orthorhombic TaLaO4 (+3% biaxial strain in the (100) plane) was studied in DD-RSH-CAM, where its calculated band gap equals 6.34 eV.
Within LDA, orthorhombic AlB3As2P2 (Fmm2) is found to have a longitudinal speed of sound in a polycrystal of 8.173 km/s, a transverse speed of sound in a polycrystal of 5.053 km/s and an elastic Debye temperature of 684.3 K.
Within PBEsol, CsKLiSb (R3m) (remark: without LO-TO splitting) is found to have a highest zone-center phonon of 255 cm⁻¹.
monoclinic Ga2Se3S2 (Cm) was studied in r²SCAN+D3(BJ), where its electron effective mass equals 0.25 electron masses.